Simulation summary

- Ti3MoRu3Co in P4mm, no. 99: CHGNet 0.3.0 (machine-learned potential) second-order elastic constant C44 20.65 GPa, Voigt-Reuss-Hill Poisson ratio ν_VRH 0.442, longitudinal sound velocity v_l (polycrystalline) 5.054 km s⁻¹, aggregate shear-wave velocity V_S 1.630 km s⁻¹, Debye temperature (elastic) 227.4 K